[r2SCAN] hilgardite-3A (Ca2B5O9Cl·H2O): H 1s electron count per atom (filled states) = 0.3, occupied H 1s band centre relative to the VBM = -7.36 eV, B 2p electron count per atom (filled states) = 1.1, occupied B 2p band centre relative to the VBM = -5.13 eV, O 2p electron count per atom (filled states) = 5.0, occupied O 2p band centre relative to the VBM = -3.13 eV
[r2SCAN] Cs2HgPdF6 (I4/mmm): electron effective mass m* = 1.80 m_e
[HSE06] Mg8V5O16 (P1): calculated min. direct gap = 1.98 eV
[r2SCAN] Th2S3 (Pnma): mean atoms-in-molecules (AIM) charge on Th = 2.01 e, mean atoms-in-molecules (AIM) charge on S = -1.34 e